Calculated properties

formula, case, theory, remark, net Si deposition per ALD cycle at 100 °C [atoms/nm²], net Zr deposition per ALD cycle at 100 °C [atoms/nm²]
"thermal ALD of ZrSi2 on Si-terminated ZrSi2(021) (axes c < a < b) from Zr(CH3)2Cp2, then SiH4", "doses: 10 Pa for 2 s then 100 Pa for 10 s, with 5 s purges", a mean-field microkinetic model on r2SCAN+rVV10//rev-vdW-DF2 (worse than guessing on published processes), "this model missed its lab check; the model has no sink for the precursor's carbon, so any that stays limits growth; no growth of ZrSi2, with solid SiC favoured; that may be false, as this functional puts deposition too far uphill; not yet steady", 0.00, 0.00